DFT results

PbSnO3/CaZrO3 heterostructure, pseudomorphic on SrSn0.5Ti0.5O3(001) | a dielectric-dependent hybrid with spin–orbit coupling (remark: this method failed a lab check: barrier for electrons) | electron barrier from the first layer into the second: 2.167 eV
Ti0.9Er0.1O1.95 on a Si substrate | dielectric-dependent PBE0 (remark: a learned potential made the glass; this method failed its lab check; 4f levels left out) | computed insulator gap: 4.869 eV
P-4m2 CdZnTe2(100) [zincblende (110)]/F-43m SiGe(110) heterojunction | r2SCAN+rVV10 with HSE06 band edges | valence offset (film less substrate): -0.84 eV | conduction offset (film less substrate): -0.32 eV
R-3m Ca2AsI(0001) on F-43m AlSb(111)B | r2SCAN+rVV10 with HSE06 band edges | valence offset (film less substrate): 0.25 eV | conduction offset (film less substrate): 0.80 eV